Simulation summary

formula  symmetry  theory  remark  result  experiment
rhombohedral TaW₄(011̄8) slab  R3̄m  r²SCAN  -  γ_surf 3.62 J m⁻²  -
tetragonal Ga₄SnBi₂Te  I4̄2m  HSE06+D3  -  computed Eg 0.00 eV  -
monoclinic CsAgS₃(0 1 0) slab  C2/c  the study of adsorption in HSE06 (starting from r2SCAN+rVV10's structures)  -  HSE06 adsorption energy of CO -0.09 eV  -
triclinic AgGa₃(NO₂)₄(NO₃)₁₆(1 1 0) slab  P1  r2SCAN+rVV10  perhaps lowered by a distortion  γ_surf 0.25 J m⁻²  -
triclinic CaZrGeO₅  P1̄  HSE06  -  computed Eg 5.69 eV  -
Pd2ZrIn  Fm-3m  PBEsol  -  V/N 17.4 Å^3/atom  -
monoclinic Cu₂CdGeTe₃S  Cm  HSE06  -  computed Eg 0.76 eV  -
corundum-type Ga₂O₃  -  B3LYP  -  ΔHf -1.94 eV/atom  Ga2O3 (β, monoclinic, C2/m): formation enthalpy = -2.2576 eV/atom
triclinic Pb₁₅Zr₁₆WO₄₈  P1  r²SCAN  -  largest local moment 0.77 μ_B; magnetization 0.02 T  -
monoclinic ThRh₃As₂(1 1 3̄) slab  C2/m  r²SCAN  -  γ_surf 1.23 J m⁻²  -
monoclinic TaSe₃(1 0 2̄) slab  P2₁/m  r2SCAN+rVV10  -  vacuum work function 5.33 eV  -
trigonal Y₄Te₂Br₃  P3̄m1  optB86b-vdW  -  net magnetization 0.00 μB/atom  -